First-principles data

| formula | symmetry | case | theory | remark | result |
|---|---|---|---|---|---|
| CaHgI2 | R-3m | +4.5% biaxial strain in the (11-20) plane, other dimensions held | PET-OMat-S (machine-learned potential) | - | E(ε) − E(0) 6.248 meV/atom; direction-averaged in-plane stress σip (positive for tension) 0.407 GPa |
| Sn7Se2Te5 | C2/m | +1.5% shear strain between [100] and [010] | DFT (r2SCAN) | - | E(ε) − E(0) 1.084 meV/atom; shearing stress 0.761 GPa |
| Rb₂InBiI₆ | R-3 | -2.4% biaxial strain in the (11-20) plane | PET-MAD-S 1.6 (machine-learned potential) | - | E(ε) − E(0) -0.270 meV/atom; direction-averaged in-plane stress σip (positive for tension) -0.382 GPa |
| RbHS (rubidium bisulfide) | Cmcm | +2% biaxial strain in the (001) plane | DFT (r2SCAN) | - | E(ε) − E(0) 1.426 meV/atom; direction-averaged in-plane stress σip (positive for tension) 0.431 GPa |
| AlGaNP | P1 | +0.75% uniaxial strain along [100] | hybrid DFT (HSE06) | - | E(ε) − E(0) 0.420 meV/atom; uniaxial tensile stress (negative in compression) 1.285 GPa |
| D022 VPd3 | I4/mmm | +4.5% shear strain between [100] and [001] | GAM | doubtful | E(ε) − E(0) 10.63 meV/atom; shearing stress 4.808 GPa |
| Ga₃BP₄ | R3m | +2% uniaxial strain along [0001] | rVV10 | - | E(ε) − E(0) 4.232 meV/atom; uniaxial tensile stress (negative in compression) 3.654 GPa |
| ZnS (zinc monosulfide) | P3m1 | -1.5% biaxial strain in the (10-10) plane | DFT (r2SCAN) | - | E(ε) − E(0) 3.939 meV/atom; direction-averaged in-plane stress σip (positive for tension) -2.168 GPa |
| Ra₂ZrSnO₆ | Fm-3m | +2% biaxial strain in the (001) plane, other dimensions held | DFT (r2SCAN) | - | E(ε) − E(0) 13.16 meV/atom; direction-averaged in-plane stress σip (positive for tension) 6.677 GPa |
| PdO₂ (palladium(IV) oxide) | P6₃mc | +1.5% biaxial strain in the (0001) plane | r2SCAN+D3(BJ) | - | E(ε) − E(0) 5.777 meV/atom; direction-averaged in-plane stress σip (positive for tension) 5.535 GPa |
| CaO | P63/mmc | +0.75% biaxial strain in the (0001) plane | DFT (r2SCAN) | - | E(ε) − E(0) 1.333 meV/atom; direction-averaged in-plane stress σip (positive for tension) 2.044 GPa |
| Ti₄RuPd | P4/mmm | -2% biaxial strain in the (001) plane | HISS | - | E(ε) − E(0) 10.14 meV/atom; direction-averaged in-plane stress σip (positive for tension) -5.347 GPa |
| tetragonal lead(II) titanate | - | +1% biaxial strain in the (100) plane | PET-OMAD-S+D3(BJ) (machine-learned potential) | - | E(ε) − E(0) 1.476 meV/atom; direction-averaged in-plane stress σip (positive for tension) 1.890 GPa |
| Ti₂Sn₃S₇Se₃ | P3m1 | +1.5% uniaxial strain along [11-20], other dimensions held | PET-OMAD-S+D3(BJ) (machine-learned potential) | - | E(ε) − E(0) 1.920 meV/atom; uniaxial tensile stress (negative in compression) 1.954 GPa |
| Sc2ZnSnO6 | R3 | +2% uniaxial strain along [0001] | DFT (PBEsol) | - | E(ε) − E(0) 2.520 meV/atom; uniaxial tensile stress (negative in compression) 3.530 GPa |
| AuPS₂ | Pm | +1% biaxial strain in the (100) plane | r2SCAN+D3(BJ) | - | E(ε) − E(0) 1.694 meV/atom; direction-averaged in-plane stress σip (positive for tension) 1.229 GPa |
| RbK2TlBr4 | P2/m | +2.4% biaxial strain in the (001) plane | DFT (PBEsol) | - | E(ε) − E(0) 2.323 meV/atom; direction-averaged in-plane stress σip (positive for tension) 0.420 GPa |
| NaCl (common salt) | - | +0.8% biaxial strain in the (110) plane | DFT (PBEsol) | - | E(ε) − E(0) 0.420 meV/atom; direction-averaged in-plane stress σip (positive for tension) 0.385 GPa |
| 2H-carborundum | P6₃mc | +1.2% shear strain between [11-20] and [1-100] | optB88-vdW | - | E(ε) − E(0) 0.956 meV/atom; shearing stress 2.379 GPa |
| HgTe | F-43m | +2% uniaxial strain along [111] | r2SCAN+rVV10 | - | E(ε) − E(0) 2.194 meV/atom; uniaxial tensile stress (negative in compression) 1.036 GPa |
| Si₅C₃Ge₂ | I-4m2 | +1.6% biaxial strain in the (001) plane | r2SCAN-L | doubtful | E(ε) − E(0) 3.750 meV/atom |
| GaAl3AsSb3 | P3m1 | +1.2% uniaxial strain along [0001] | PBEsol+D3(BJ) | - | E(ε) − E(0) 1.338 meV/atom; uniaxial tensile stress (negative in compression) 1.326 GPa |
| HgZnSSe | R3m | -1.5% biaxial strain in the (0001) plane | DFT (PBEsol) | - | E(ε) − E(0) 3.299 meV/atom; direction-averaged in-plane stress σip (positive for tension) -1.492 GPa |
| B2 NiAl | Pm-3m | +6.75% shear strain between [001] and [110] | PET-OMAD-S (machine-learned potential) | - | E(ε) − E(0) 19.05 meV/atom; shearing stress 7.780 GPa |
| ZnTe (zinc telluride) | - | +1.5% uniaxial strain along [111], other dimensions held | DFT (PBEsol) | - | E(ε) − E(0) 1.795 meV/atom; uniaxial tensile stress (negative in compression) 1.362 GPa |
| RbMgBi | P4/nmm | -2.25% biaxial strain in the (110) plane, other dimensions held | DFT (PBEsol) | - | E(ε) − E(0) 6.044 meV/atom; direction-averaged in-plane stress σip (positive for tension) -1.287 GPa |
| TaNbCuAl₃ | R3m | +2% uniaxial strain along [1-100] | DFT (r2SCAN) | - | E(ε) − E(0) 5.519 meV/atom; uniaxial tensile stress (negative in compression) 5.791 GPa |
| H₂HgNCl | Pmma | +1% uniaxial strain along [010] | rVV10 | - | E(ε) − E(0) 0.097 meV/atom; uniaxial tensile stress (negative in compression) 0.211 GPa |
| SnSSe | I4₁md | +1.5% uniaxial strain along [110], other dimensions held | BLYP | - | E(ε) − E(0) 0.737 meV/atom; uniaxial tensile stress (negative in compression) 0.648 GPa |
| GdPd2In | Fm-3m | +2% biaxial strain in the (001) plane | PET-OMat-S (machine-learned potential) | - | E(ε) − E(0) 4.025 meV/atom; direction-averaged in-plane stress σip (positive for tension) 1.615 GPa |
| TiPt₂S₃Se₃ | Cm | -0.75% biaxial strain in the (001) plane | rVV10 | - | E(ε) − E(0) 1.087 meV/atom; direction-averaged in-plane stress σip (positive for tension) -1.105 GPa |
| ZnMg₃S₃Se | R3m | +1.5% biaxial strain in the (11-20) plane, other dimensions held | DFT (PBEsol) | - | E(ε) − E(0) 4.153 meV/atom; direction-averaged in-plane stress σip (positive for tension) 1.915 GPa |